First-principles data

When the band of the bend of OH bonded to Si (mixed with the Si-O stretch of OH bonded to Si; motion of the slab's own bonds; the lower in wavenumber of 2 such; one mode per cell) at the reacting site after the step O-SiMe3* + Sn(NMe2)4 → O-Sn(NMe2)3* + SiMe3(NMe2) (earlier: SiMe3(NMe2) binds at O-H and loses NMe2 as HNMe2) on hydroxylated α-cristobalite SiO<sub>2</sub>(101) (single silanols, 4.9 OH/nm²) (lateral cell size 1.6 nm²) is calculated with r²SCAN+rVV10 (remark: not checked against measurements; the product may have lower forms), the infrared intensity (per cell, field normal to the surface) is 14 km/mol.